First-principles data

A neutral Se-site vacancy (v$_\text{Se}$) (site 3 of 3) in a sheet of V$_{2}$Se$_{3}$ (30-atom cell, V-rich) was studied in DFT (PBEsol), where its formation energy equals 0.89 eV.

Within DFT (PBEsol), a neutral V vacancy in V3Mo4 [R-3] (28-atom cell, Mo-rich) is found to have a formation energy of 3.44 eV.

A neutral Pb-site vacancy (V$_\text{Pb}$) (next to 3 Se and 3 Te) in ordered PbS$_{0.25}$Se$_{0.25}$Te$_{0.5}$ [R-3m] (32-atom cell, from the pure elements) was studied in AM05 (remark: doubtful: it includes the strain energy of another functional's geometry), where its formation energy equals 2.41 eV.

A neutral B vacancy in Y3Fe2B2N3 [I4/mmm] (50-atom cell, from the pure elements) was studied in PET-OMat-S (machine-learned potential), where its formation energy equals 2.92 eV.